Crystal & Space group & Case & Theory & Remark & Result \\
\hline
Zn$_{2}$NI & Pnma & Br substitutional on I, substitution level 1/8 & HSE06 & - & computed widest gap near the Fermi level 2.886 eV; computed gap between filled and empty levels 2.886 eV \\
AlSb(100) slab & P4$_{2}$/mnm & slab thickness = 11.2 Å & PBEsol & - & mean distance to the nearest neighbour 2.654 Å; distance between the film's outermost nuclei 7.840 Å; shortest distance between two atoms 2.624 Å \\
Rb$_{2}$CaSn$_{2}$Se$_{4}$ & C2/m & - & PBEsol & doubtful & hole mass (harmonic mean over directions) 0.515 m_e \\
LaIrO$_{4}$ & P2$_{1}$/c & - & MACE-MPA-0 (machine-learned potential) & without LO-TO splitting & highest zone-center phonon 626 cm⁻¹ \\
LaFeSi2 & Cmcm & (001) surface, 6.0 Å film & HSE06 & - & magnetic moment 0.58 μB per atom \\
Ga$_{5}$Al$_{3}$Se$_{4}$S$_{4}$ & P3m1 & neutral S vacancy defect (site 2 of 4), 48 atoms per supercell & HSE06+D3(BJ) & - & computed widest gap near the Fermi level 1.205 eV; computed gap between filled and empty levels 1.205 eV \\
Co$_{5}$Pt$_{2}$Pd & I4/mmm & Ga substitutional on Co (next to 8 Co and 4 Pt), substitution level 1/20 & r2SCAN & - & lattice constant a 5.252 Å; lattice constant c 7.439 Å; mean distance from the doped site to its 12 nearest neighbours 2.690 Å; change in volume per atom -0.191 % \\
RbBe4As2P & C2/m & - & WC & doubtful: it includes the strain energy of another functional's geometry & energy of mixing from RbBe4P3 and RbBe4As3 in the R-3m structure 7.179 meV/atom \\
TaTi$_{4}$C$_{5}$ & I4/m & neutral C vacancy defect (next to 2 Ta and 4 Ti), pure-element reservoirs, 30-atom supercell & r²SCAN+rVV10 & - & formation energy 1.07 eV \\
SrCaIn2Al2Te5Se3 & P1 & - & PBEsol & doubtful & hole mass (harmonic mean over directions) 0.591 m_e \\
VWMoRu & F-43m & (110) surface, 6.5 Å film & r²SCAN+SOC & - & density of states within about 0.2 eV of the Fermi level 0.965 states/eV per atom \\
Ta$_{2}$W$_{3}$Mo$_{3}$ & Pmm2 & Nb substitutional on Mo (next to 4 Mo, 2 Ta and 2 W), substitution level 1/12 & vdW-DF3-opt1 & doubtful: it includes the strain energy of another functional's geometry & substitution energy -0.09 eV \\
BaIn4Ga3 & P4/mmm & Sr substituting for Ba, 1 in 4 & r²SCAN+SOC & - & density of states within about 0.4 eV of the Fermi level 0.309 states/eV per atom \\
ScGa$_{2}$AlN$_{4}$ & Pm & - & rSCAN & - & computed widest gap near the Fermi level 3.270 eV; computed gap between filled and empty levels 3.270 eV \\
tetragonal antiperovskite Li$_{2}$HOCl & - & neutral Cl vacancy defect, 40 atoms per supercell & LDA & - & net spin moment of the cell 1.002 μB; largest spin moment on one atom 0.014 μB \\
CaY$_{3}$ & P-6m2 & - & PBEsol & - & computed band gap 0.00 eV \\